According to HSEsol, ZnCdS2 (P3m1) ((0001) biaxial strain, ε = -1.5%) has a calculated electronic band gap of 2.17 eV.
At the DFT-PBEsol level, Sr2ZrSnO6 (I4/m) shows a calculated electronic band gap of 3.79 eV.
At the PBEsol0 level, CrO (P42/mmc) shows a calculated electronic band gap of 3.94 eV.
At the DFT-PBEsol level, NbTaLiAgO6 (R3) (uniaxial strain ε = -2% along [0001]) shows a calculated electronic band gap of 2.21 eV.
At the HSE06@PBE level, Cs2Ge2Br3I3 (Pmmm) (pressure: 1.5 GPa) shows a calculated electronic band gap of 0.83 eV.
At the DFT-PBE level, Hf3Ta3Al6C10 (P3m1) (at 10 GPa) shows a calculated electronic band gap of 0.00 eV.
According to DFT-r2SCAN, TaWHfC3 (P-3m1) (pressure: 15 GPa) has a calculated electronic band gap of 0.00 eV.
When SiO2 (amorphous, fused silica) is measured, the band gap is 9.0 eV (298 K). According to HSE06@PBE, SiO2 (I41/amd) has a calculated electronic band gap of 7.86 eV.